Calculated properties

Crystal & Space group & Case & Method & Remark & Result \\
\hline
Pt$_{2}$GeSi & P2$_{1}$/m & (010) slab, t$_{film}$ = 5.5 Å & DFT-LDA & - & N(E) within ~0.2 eV of E$_{F}$ 0.472 states/eV per atom \\
beta-Sn & - & (100) slab, t$_{film}$ = 11.7 Å & GGA-PBEsol & - & N(E) within ~0.2 eV of E$_{F}$ 0.516 states/eV per atom \\
NiAs-type VP & - & (10$\bar{1}$0) slab, t$_{film}$ = 5.3 Å & GGA-PBEsol & - & N(E) within ~0.2 eV of E$_{F}$ 0.970 states/eV per atom \\
TiNiAl$_{2}$ & I4/mmm & (100) slab, t$_{film}$ = 6.5 Å & r²SCAN & - & N(E) within ~0.2 eV of E$_{F}$ 0.697 states/eV per atom; near-E$_{F}$ spin polarization 24.76 %; maximum local spin moment 1.035 Bohr magnetons \\
ZrTiN & Cmmm & (100) slab, t$_{film}$ = 13.9 Å & r2SCAN+SOC & - & N(E) within ~0.2 eV of E$_{F}$ 0.552 states/eV per atom \\
HfTiSe$_{2}$Te$_{2}$ & P2/m & - & GGA-PBE & doubtful: the k-mesh, or the interpolation on it, may be too coarse & N(E) within ~0.2 eV of E$_{F}$ 0.310 states/eV per atom \\
1T-PtSe2 & P-3m1 & sheet, 5 layers & GGA-PBE & - & N(E) within ~0.2 eV of E$_{F}$ 0.200 states/eV per atom \\
PtCoOSe & R3m & (11$\bar{2}$0) slab, t$_{film}$ = 4.7 Å & PBE+U & - & N(E) within ~0.2 eV of E$_{F}$ 0.522 states/eV per atom \\
Li$_{2}$AgSn & Fm$\bar{3}$m & (110) slab, t$_{film}$ = 4.5 Å & GGA-PBE & doubtful & N(E) within ~0.2 eV of E$_{F}$ 0.415 states/eV per atom \\
orthorhombic Cu2GeSe3 & Imm2 & - & GGA-PBEsol & - & N(E) within ~0.2 eV of E$_{F}$ 0.150 states/eV per atom \\
TiNbRu$_{2}$ & P4/mmm & - & GGA-PBE & - & N(E) within ~0.2 eV of E$_{F}$ 0.800 states/eV per atom; average Fermi velocity 3.305 10⁵ m/s \\
1T-TiSe$_{2}$ & P$\bar{3}$m1 & two-dimensional crystal, 1L & WC & - & N(E) within ~0.2 eV of E$_{F}$ 0.309 states/eV per atom \\
Ag2In5 & C2/m & (100) surface, 10.0 Å film & r²SCAN & doubtful: the cells may differ in a second way, such as a distortion that only some of them made, so their differences needn't come from the stated change & N(E) within ~0.2 eV of E$_{F}$ 0.419 states/eV per atom \\
hcp Al & P6$_{3}$/mmc & - & AM05 & - & N(E) within ~0.2 eV of E$_{F}$ 0.410 states/eV per atom; average Fermi velocity 14.94 10⁵ m/s \\
CoB & - & (010) film, about 11 Å thick, with C for the outermost B & GGA-PBE & - & N(E) within ~0.2 eV of E$_{F}$ 0.635 states/eV per atom; near-E$_{F}$ spin polarization -7.56 %; maximum local spin moment 0.277 Bohr magnetons \\
NiAl & - & (110) thin film, ca. 12 Å thick & GGA-PBE & - & N(E) within ~0.2 eV of E$_{F}$ 0.493 states/eV per atom \\